Task: estimate the DFT-r2SCAN result for AgLaOSe (No. 129).
Answer: E_f -2.22 eV atom⁻¹

Q: What does MS1 give for Co₂NiPt (No. 139) (remark: doubtful: it includes the strain energy of another functional's geometry)?
A: The E_f is -0.19 eV atom⁻¹.

Q: What does PET-OMat-S (machine-learned potential) give for CoNi₃Ru₂ (No. 156)?
A: The E_f is 0.11 eV atom⁻¹.

Task: estimate the DFT-r2SCAN result for Sr2Ag2Ge (C2/c).
Answer: E_f -0.39 eV atom⁻¹

Task: estimate the DFT-HSE06 result for SbSc₃Se₂ (No. 15) (remark: doubtful: it includes the strain energy of another functional's geometry).
Answer: E_f -1.53 eV atom⁻¹

Q: What does PET-OMAD-S (machine-learned potential) give for Pd₄RuTi₃ (No. 123)?
A: The E_f is -0.64 eV atom⁻¹.

Task: estimate the SevenNet-l3i5 (machine-learned potential) result for Cu₇PdPt₄ (No. 164).
Answer: E_f -0.12 eV atom⁻¹

Q: What does DFT-PBEsol give for Mo₃PtS₄Te₄ (No. 160)?
A: The E_f is -0.51 eV atom⁻¹.

Task: estimate the vdW-DF-cx result for Ca3AgIn2 (P4/mmm) (remark: doubtful: it includes the strain energy of another functional's geometry).
Answer: E_f -0.44 eV atom⁻¹

Q: What does DFT-r2SCAN give for monoclinic Ga₂S₃?
A: The E_f is -0.82 eV atom⁻¹.
Experiment gives Ga2S3 (Cc) a formation enthalpy of -122.8 kcal/mol (298 K).

Task: estimate the DFT (LDA) result for Ba₂CuP₂Pd (No. 187) (remark: doubtful: it includes the strain energy of another functional's geometry).
Answer: E_f -0.87 eV atom⁻¹

Task: estimate the vdW-DF-cx result for AgCo₃Nb₂ (No. 40) (remark: doubtful: it includes the strain energy of another functional's geometry).
Answer: E_f 0.11 eV atom⁻¹

Q: What does DFT-r2SCAN give for Br₄Cs₂O₂Pu (No. 12) (remark: doubtful: it includes the strain energy of another functional's geometry)?
A: The E_f is -2.20 eV atom⁻¹.

Q: What does rSCAN give for CoGe₃Pd₃Zr₂ (No. 38) (remark: doubtful: it includes the strain energy of another functional's geometry)?
A: The E_f is -0.59 eV atom⁻¹.

Q: What does WC give for AsC₃Ti₄ (No. 194) (remark: doubtful: it includes the strain energy of another functional's geometry)?
A: The E_f is -0.97 eV atom⁻¹.

Task: estimate the DFT-r2SCAN result for V4W5 (C2/m).
Answer: E_f -0.09 eV atom⁻¹